r²SCAN+rVV10 gives the band of the O-H stretch of hydrogen-bonded OH bonded to Si (one mode per cell) at the reacting site after the step O-HfCl2(OH)* + H2O → O-HfCl(OH)2* + HCl (earlier: HfCl4 binds at O-H and loses Cl as HCl, then H2O replaces the grafted group's Cl with OH, releasing HCl) on hydroxylated (101) face of α-cristobalite SiO2 with 4.9 OH nm⁻² present as single silanols (computational cell 1.6 nm² in area) (remark: not checked against measurements; the product may have lower forms) an infrared intensity per cell for polarization perpendicular to the surface of 280 km/mol.